* OH-terminated α-cristobalite SiO₂(101) with 4.9 single Si-OH groups per nm², band of the antisymmetric Si-O stretch of O bonded to two Si (one mode per cell) at the reacting site before the step O-SiMe3* + InMe3 → O-InMe2* + SiMe4 (earlier: SiMe3(NMe2) binds at O-H and loses NMe2 as HNMe2), 1.6 nm² cell: GGA-PBEsol (remark: such values missed their lab check in r2SCAN+rVV10) harmonic frequency 1055 cm⁻¹